formula  symmetry  method  result
Ba1 Fe1 O4 Sr1  Cmcm  r2SCAN+U  average Ba Bader charge 1.54 e; average Sr Bader charge 1.61 e; average Fe Bader charge 1.93 e; average O Bader charge -1.27 e
beryllium oxide (BeO)  Pm-3n  r2SCAN  electron effective mass for density of states calculations 0.54 m_0; Nc at 300 K 9.9e+18 cm⁻³; energy separation between the two lowest conduction bands 2.31 eV; hole effective mass 1.1 m_0; hole density-of-states effective mass 7.3 m_0; effective density of states at the valence band edge at 300 K 5e+20 cm⁻³
Mo1 Nb2 Ti3  P21/m  r2SCAN  dNN(Nb–Mo) 2.66 angstrom; dNN(Ti–Mo) 2.68 angstrom; dNN(Ti–Nb) 2.77 angstrom; smallest niobium–niobium separation d_min 2.79 angstrom
ordered Sr0.5Ca0.5AlSiN3  P1  r2SCAN  electron m* at 25° relative to the a–b plane normal 1.0 m_0; electron effective mass along a direction 9° from [100] 1.9 m_0; effective mass of electrons at an angle of 23° to the crystallographic b axis 5.2 m_0
Ag5 Al2 Sr1  Immm  r2SCAN  Drude plasma energy ħΩ_p 5.73 eV; RMS Fermi velocity 8.02 ×10⁵ m/s; ρλ 12.8 ×10⁻¹⁶ Ω m²; ωp,min 4.51 eV; maximum plasma energy ħω_p 6.31 eV; ρλ product along the best axis 10.8 ×10⁻¹⁶ Ω m²
Ba2 C5 Ca2 Ni3  C2/m  r2SCAN  CIELAB lightness 64; redness (a*) 2; CIELAB b* (+ yellow, − blue) 0.00; C* (CIELAB color) 2
Ag2 Pd9 Sb1  P4/mmm  r2SCAN  N(EF) 0.68 per eV per atom
magnesium oxide (MgO)  P42/mnm  r2SCAN  average QTAIM atomic volume of Mg 5.1 Å³; average QTAIM atomic volume of O 19.6 Å³